Calculated properties

Crystal, Space group, Functional, Result
Ni5MnSe8, F-43m, r2SCAN meta-GGA, C11 107 GPa; C12 63.1 GPa; C44 31.5 GPa
L12 ZrPt3, -, r2SCAN meta-GGA, 450 nm reflectance 60 %; 550 nm reflectance 55 %; 633 nm reflectance 60 %; 650 nm reflectance 61 %